r2SCAN gives Sr5Au4Sn (P4/mmm) an EFG Vzz (Sn) of -20.5 ×10²¹ V/m² and an EFG asymmetry parameter η at the Sn site of 0.00.
r2SCAN gives CsSc(HPO4)2 (P21/c) an EFG Vzz (Cs) of 6.98 ×10²¹ V/m², an EFG asymmetry parameter η at the Cs site of 0.38, a Cs quadrupolar coupling constant CQ (absolute value) of 0.579 MHz, a highest Cs NQR frequency of 0.122 MHz, an EFG Vzz (Sc) of 1.15 ×10²¹ V/m² and an EFG asymmetry parameter η at the Sc site of 0.96.
r2SCAN gives PbZr(PO4)2 (C2/m) an EFG Vzz (Pb) of -15.8 ×10²¹ V/m², an EFG asymmetry parameter η at the Pb site of 0.67, an EFG Vzz (Zr) of -8.38 ×10²¹ V/m², an EFG asymmetry parameter η at the Zr site of 0.26, a Zr quadrupolar coupling constant CQ (absolute value) of 35.7 MHz and a highest Zr NQR frequency of 10.6 MHz.
r2SCAN predicts that Hf2TiIn (P4/mmm) has an EFG Vzz (Hf) of -12.9 ×10²¹ V/m², an EFG asymmetry parameter η at the Hf site of 0.45, a Hf quadrupolar coupling constant CQ (absolute value) of 1053 MHz, a highest Hf NQR frequency of 221 MHz, an EFG Vzz (Ti) of -3.38 ×10²¹ V/m² and an EFG asymmetry parameter η at the Ti site of 0.16.